When a defect pair of Sc at the Hf position and a Cu interstitial in monoclinic hafnium(IV) oxide in #14 is calculated with HSE06 hybrid DFT, the E_bind (energy released on pairing) for Sc_Hf⁻ + Cu_i³⁺ → (Sc_Hf-Cu_i)²⁺ is 1.19 eV, the E_bind (energy released on pairing) for Sc_Hf⁻ + Cu_i²⁺ → (Sc_Hf-Cu_i)⁺ is 0.90 eV, the E_bind (energy released on pairing) for Sc_Hf⁻ + Cu_i⁺ → (Sc_Hf-Cu_i)⁰ is 0.51 eV and the E_bind (energy released on pairing) for Sc_Hf⁻ + Cu_i⁻ → (Sc_Hf-Cu_i)²⁻ is 0.12 eV.